We ran ωB97M-V//ωB97X-D3(BJ) on the reactant complex of the gas-phase protolysis IrCl3 + HCOOH → Ir(HCOO)Cl2 + HCl (triplet) (remark: not checked against measurements; strong spin-orbit coupling is left out) and found that its relative enthalpy at 298 K (vs. separated reactants) is -124.8 kJ mol⁻¹.